Calculated properties

1. BH$_2$OC(CH$_3$)(CHC(CH$_3$)(O))* → BHOC(CH$_3$)(CHC(CH$_3$)(O))* + H* on Mo(111): rev-vdW-DF2 B-H separation at the saddle point for the dissociating bond 1.59 Å, ν‡ (magnitude of the imaginary frequency, fixed slab) 226 cm^-1, net Bader charge on the adsorbate in the activated complex -1.81 e, ZPE difference between transition state and initial state -0.06 eV
2. clean NiSi(010) surface (indexed in Pnma with b as the shortest axis), Ru atom (bonded to 4 O, and to Ni of the surface) of intact adsorbed RuO4, θ = 0.89 nm⁻²: RPBE ΔSCF on r²SCAN+rVV10 geometries (remark: not checked against measurements; the thin slab distorts; the surface is metastable, as it has a lower form; partly dissociated, with a bond stretched by over 18%; at best metastable, as a reacted form is lower; about the mean of a spin-split line; less sure for a transition metal in a compound) Ru 3d5/2 BE shift from Ru with 4 bonded O neighbors in RuO$_4$ vapor (WF of the adsorbate-free surface added) -9.64 eV
3. α-cristobalite SiO2(101) with 4.9 single silanols per nm², band of the umbrella of CH3 bonded to C (one mode per cell) at the reacting site after the step O-H* + Si(nPr)(OMe)3 → O-Si(nPr)(OMe)2* + MeOH, 1.6 nm² cell: r²SCAN+rVV10 (remark: such values missed their lab check in r2SCAN+rVV10; the product may have lower forms) harmonic vibrational wavenumber ν̃ 1395 cm^-1
4. amorphous Ga-Zn oxide (Ga:Zn = 1:1), O atom (bonded to 2 Ga and 1 Zn; 3.52 Å from the defect) at an O vacancy (charge 0; the missing O was bonded to 2 Ga and 1 Zn; nearest metals Ga at 1.4 Å, Zn at 1.8 Å, Ga at 2.1 Å, Ga at 3.3 Å and Zn at 3.3 Å): LAK on r²SCAN geometries (remark: such values missed their lab check; a learned potential made the glass) ¹⁷O quadrupole coupling C_Q (eQV_zz/h) 4.67 MHz